DFT results

With PBE, we obtain for the (101̄0) hexagonal TaSiC₂ surface (space group P6₃mc, #186) (film thickness 13.9 Å) a mean distance to the nearest neighbour of 1.935 Å, a distance between the film's outermost nuclei of 13.22 Å and a shortest distance between two atoms of 1.811 Å.
With PBEsol, we obtain for the (100) monoclinic Cu₃In₂AlO₆ surface (space group C2/m, #12) (film thickness 15.2 Å) a mean distance to the nearest neighbour of 1.882 Å, a distance between the film's outermost nuclei of 13.56 Å and a shortest distance between two atoms of 1.784 Å.
With PBEsol, we obtain for the (112̄0) trigonal TiSi₃C₄ surface (space group P3m1, #156) (film thickness 6.3 Å) a mean distance to the nearest neighbour of 1.835 Å, a distance between the film's outermost nuclei of 5.059 Å and a shortest distance between two atoms of 1.780 Å.
Calculations on the (112̄0) rhombohedral Si₂CGe surface (space group R3m, #160) (film thickness 5.0 Å) with PBEsol yield a mean distance to the nearest neighbour of 1.999 Å, a distance between the film's outermost nuclei of 4.697 Å and a shortest distance between two atoms of 1.807 Å.
With PBE, we obtain for the (101̄0) rhombohedral InGaS₃ surface (space group R32, #155) (film thickness 5.6 Å) a mean distance to the nearest neighbour of 2.325 Å, a distance between the film's outermost nuclei of 6.570 Å and a shortest distance between two atoms of 2.177 Å.
Calculations on the (101̄0) delta′-niobium(III) nitride surface (space group P6₃/mmc, #194) (film thickness 7.7 Å) with PBE yield a mean distance to the nearest neighbour of 2.158 Å, a distance between the film's outermost nuclei of 6.457 Å and a shortest distance between two atoms of 2.130 Å.
With PBEsol, we obtain for the (001) monoclinic CdIn₂ surface (space group C2/m, #12) (film thickness 7.6 Å) a mean distance to the nearest neighbour of 3.190 Å, a distance between the film's outermost nuclei of 5.144 Å and a shortest distance between two atoms of 3.190 Å.
Calculations on the (110) tetragonal SnPb₂S₃ surface (space group I4/mmm, #139) (film thickness 8.9 Å) with PBE yield a mean distance to the nearest neighbour of 2.866 Å, a distance between the film's outermost nuclei of 5.801 Å and a shortest distance between two atoms of 2.807 Å.
Calculations on the (010) brannerite-type cadmium metavanadate surface (space group C2/m, #12) (film thickness 5.3 Å) with PBEsol yield a mean distance to the nearest neighbour of 1.748 Å, a distance between the film's outermost nuclei of 5.141 Å and a shortest distance between two atoms of 1.627 Å.
With r2SCAN, we obtain for the (010) orthorhombic Al₃AsSb₂ surface (space group Imm2, #44) (film thickness 12.7 Å) a mean distance to the nearest neighbour of 2.532 Å, a distance between the film's outermost nuclei of 11.12 Å and a shortest distance between two atoms of 2.436 Å.
Calculations on the (100) orthorhombic iron diselenide surface (film thickness 7.1 Å) with r2SCAN (remark: doubtful) yield a mean distance to the nearest neighbour of 2.270 Å, a distance between the film's outermost nuclei of 6.850 Å and a shortest distance between two atoms of 2.225 Å.
Calculations on a 2D form of 1T-iron dichloride (space group P3̄m1, #164) (thickness of 3 layers) with rev-vdW-DF2 yield a mean distance to the nearest neighbour of 2.450 Å, a height between the outermost atoms of 14.57 Å and a mean spacing of the layers of 5.874 Å.
Calculations on the (112̄0) trigonal AuAsTe₂ surface (space group P3m1, #156) (film thickness 7.0 Å) with PBEsol yield a mean distance to the nearest neighbour of 2.615 Å, a distance between the film's outermost nuclei of 4.964 Å and a shortest distance between two atoms of 2.595 Å.
Calculations on the (0001) beta-tritin tetranitride surface (film thickness 6.9 Å) with PBEsol yield a mean distance to the nearest neighbour of 2.063 Å, a distance between the film's outermost nuclei of 7.349 Å and a shortest distance between two atoms of 2.046 Å.
Calculations on a 2D form of monoclinic Hf₃SSe₃Te₂ (space group Cm, #8) (1-layer slab) with PBE+D3(BJ) yield a mean distance to the nearest neighbour of 2.662 Å, a height between the outermost atoms of 3.803 Å, a lattice constant a of 3.720 Å and a lattice constant b of 19.61 Å.
With PBEsol, we obtain for the (100) tetragonal YCu₂Ge₂ surface (space group I4/mmm, #139) (film thickness 6.0 Å) a mean distance to the nearest neighbour of 2.506 Å, a distance between the film's outermost nuclei of 4.456 Å and a shortest distance between two atoms of 2.356 Å.
Calculations on the (100) surface of TiW (space group P21/m) (10.9 Å film) with PBE yield a mean distance to the nearest neighbour of 2.654 Å, a distance between the film's outermost nuclei of 9.978 Å and a shortest distance between two atoms of 2.581 Å.
Calculations on the (11-20) surface of LuLa (space group P-6m2) (10.6 Å film) with PBEsol yield a mean distance to the nearest neighbour of 3.401 Å, a distance between the film's outermost nuclei of 9.095 Å and a shortest distance between two atoms of 3.374 Å.
With r2SCAN, we obtain for the (100) orthorhombic In₂AlAs₂Sb surface (space group Imm2, #44) (film thickness 4.3 Å) a mean distance to the nearest neighbour of 2.539 Å, a distance between the film's outermost nuclei of 3.016 Å and a shortest distance between two atoms of 2.391 Å.
Calculations on the (100) orthorhombic Nb₂CN surface (space group Imm2, #44) (film thickness 7.5 Å) with PBE yield a mean distance to the nearest neighbour of 2.141 Å, a distance between the film's outermost nuclei of 5.797 Å and a shortest distance between two atoms of 2.020 Å.
Calculations on the (010) surface of NbMo (space group Cmmm) (6.9 Å film) with PBE yield a mean distance to the nearest neighbour of 2.738 Å, a distance between the film's outermost nuclei of 4.596 Å and a shortest distance between two atoms of 2.673 Å.
With r2SCAN+rVV10, we obtain for a 2D form of monoclinic ZrSnS₄ (space group P2/m, #10) (thickness of 3 layers) a mean distance to the nearest neighbour of 2.556 Å, a height between the outermost atoms of 14.78 Å and a mean spacing of the layers of 5.933 Å.
Calculations on the (112̄0) trigonal Al₃NPAs surface (space group P3m1, #156) (film thickness 3.7 Å) with r2SCAN yield a mean distance to the nearest neighbour of 2.084 Å, a distance between the film's outermost nuclei of 2.473 Å and a shortest distance between two atoms of 1.804 Å.
With PBE, we obtain for the (100) tetragonal LaCoSi surface (space group P4/nmm, #129) (film thickness 10.1 Å) a mean distance to the nearest neighbour of 2.478 Å, a distance between the film's outermost nuclei of 8.450 Å and a shortest distance between two atoms of 2.256 Å.